| compound | space group | functional | theoretical minimum direct band gap [eV] |
|---|---|---|---|
| SrMg2As2 | P-3m1, trigonal | PBE0@PBE | 2.974 |